trigonal YCuAl in P31m, No. 157, Pb-for-Al substitution, 1/9 substitution; LDA (remark: doubtful: it includes the strain energy of another functional's geometry); substitution energy 0.32 eV
tetragonal ZrPt₈ in I4/mmm, No. 139, (110) slab, film 11.9 angstroms in thickness; r2SCAN; density of states within about 0.2 eV of the Fermi level 0.956 states/eV per atom
Ge2Si7C in R3m; PBEsol (remark: doubtful: it relaxed to a cell whose proportions differ from the given one's by over 8%); density of states within about 0.4 eV of the Fermi level 0.103 states/eV per atom
monoclinic Ba₃Hg₁₀In in C2/m, No. 12, Ag-for-Hg substitution (10-fold site), 1/20 substitution; r2SCAN; density of states within about 0.4 eV of the Fermi level 0.501 states/eV per atom